First-principles data

Crystal; Space group; System; Method; Remark; Result
HfZrNbS6; -; neutral Nb-on-Zr antisite in a sheet, 36-atom cell; DFT-r2SCAN; -; density of states within about 0.4 eV of the Fermi energy 0.360 states/eV per atom
Ba2As; No. 62; neutral barium vacancy (V_Ba) (10-fold site), 24-atom cell; DFT-PBEsol; -; density of states within about 0.4 eV of the Fermi energy 0.797 states/eV per atom
MgRu6As4; No. 187; neutral ruthenium vacancy (V_Ru) (11-fold site), 33-atom cell; DFT-r2SCAN; -; density of states within about 0.4 eV of the Fermi energy 0.641 states/eV per atom
SrRhPF; No. 129; gallium-for-rhodium substitution (Ga_Rh), 1 in 8; DFT (LDA); -; density of states within about 0.4 eV of the Fermi energy 0.361 states/eV per atom
delafossite PdCoO2; R-3m; As substituting for O, 1 in 14; DFT-r2SCAN; doubtful; density of states within about 0.4 eV of the Fermi energy 0.373 states/eV per atom
Rb2NaHgF6; No. 225; cadmium-for-mercury substitution (Cd_Hg), 1 in 4; DFT-HSE06; doubtful: the cells may differ in a second way, such as a distortion that only some of them made, so their differences needn't come from the stated change; density of states within about 0.4 eV of the Fermi energy 0.375 states/eV per atom
TiV3C2P2; No. 156; neutral phosphorus vacancy (Vac_P) (next to 3 Ti and 3 V), 32-atom cell; TASK; -; density of states within about 0.4 eV of the Fermi energy 0.451 states/eV per atom
MgCu4Sn-type MgYNi4; -; -; rVV10; -; density of states within about 0.4 eV of the Fermi energy 0.914 states/eV per atom
ζ-Fe2N-type W2C; -; vanadium-for-tungsten substitution, 1 in 16; TM; -; density of states within about 0.4 eV of the Fermi energy 0.481 states/eV per atom
Au5Al; No. 189; -; DFT-PBEsol; -; density of states within about 0.4 eV of the Fermi energy 0.301 states/eV per atom
Nb3Rh; No. 123; neutral niobium vacancy (V_Nb) (next to 8 Nb), 32-atom cell; DFT-HSE06; -; density of states within about 0.4 eV of the Fermi energy 0.673 states/eV per atom
Zr2MnPt9; P4/mmm; neutral Zr-on-Pt antisite (site 1 of 4), 24-atom cell; DFT-r2SCAN; -; "density of states within about 0.4 eV of the Fermi energy 0.332 states/eV per atom; spin polarisation of the electronic states near the Fermi level -8.13 %; total spin magnetic moment of the cell 9.313 μB; largest on-site spin moment 4.220 μB"